Computed values

Within transition-state theory on HSE06-D3(BJ)//r2SCAN+rVV10 with a CCSD(T) cluster correction, the etch step (*O)SiCl3 + HCl(g) + H2O(g) → *OH + H2O(g) + SiCl4(g) (HCl breaking the last Si-O back bond, with H2O as the proton's relay; once the site has reacted with 2 HCl) on Cl-terminated α-cristobalite SiO2(101) (4.9 Cl nm⁻²) (1.63 nm² cell) (remark: r2SCAN+rVV10 missed its lab check on barriers) is found to have a log₁₀[k(25 °C)/s⁻¹] for reaction from the adsorbed complex of -20.2, a log₁₀[k(250 °C)/s⁻¹] for reaction from the adsorbed complex of -7.0 and a log₁₀[k(600 °C)/s⁻¹] for reaction from the adsorbed complex of -0.1.